[rev-vdW-DF2//r2SCAN+rVV10] aminated monoclinic HfO2(001), with 3.8 bridging NH2 and 3.8 bridging OH per nm², reaction N-H* + SiH3(NiPr2) → N-SiH3* + HNiPr2 (first ligand exchange), 1.06 nm² cell (remark: r2SCAN+rVV10 missed its lab check on barriers; the path ends above the lowest product, and the step's own rise may be far lower): overall kinetic barrier (largest E_later − E_earlier over all pairs of states, counting desorption) = 1.43 eV
[rev-vdW-DF2//r2SCAN+rVV10] AlOF in amorphous form, ligand transfer F* + SiHCl(CH3)2 → Cl* + SiHF(CH3)2, which hands Cl to a top Al atom (originally bonded to 4 F and 2 O), cell area 1.39 nm² (remark: r2SCAN+rVV10 missed its lab check on barriers; a more strongly bound state lies off this path; one site of one small amorphous model; the starting site has a lower form): overall barrier height with desorption, max(E_j − E_i) for state j after state i = 1.16 eV
[r2SCAN+rVV10] amorphous SiO2 with 4.1 OH per nm², etch step (*O)2SiF2 + HF(g) + NH3(g) → (*O)SiF3 + *OH + NH3(g) (HF breaking the Si-O back bond, with NH3 as the proton's relay), at a site where one Si atom starts bonded to F at 1.58, F at 1.58, O at 1.59, O at 1.61 Å, 1.45 nm² cell (remark: this method missed its lab check on barriers; a barrierless path may exist; a better way to the gas may need less; a higher saddle may lie on the way; one patch of a glass that a learned potential made; one site of one small amorphous model; the reference surface relaxed to a lower form; the saddle covers only a later part of the step; the surface is metastable, as it has a lower form): overall barrier height with desorption, max(E_j − E_i) for state j after state i = 1.68 eV
[rev-vdW-DF2//r2SCAN+rVV10] OH-terminated α-Al2O3(0001) with a bridging-OH coverage of 15.3 per nm², reaction O-H* + MgCp2 → O-Mg(C5H5)* + CpH (first ligand exchange), surface supercell of 1.37 nm² (remark: r2SCAN+rVV10 missed its lab check on barriers; a higher saddle may lie on the way; the path ends above the lowest product, and the step's own rise may be far lower): overall kinetic barrier for reaction and desorption (largest cumulative climb between any state and a later one) = 0.85 eV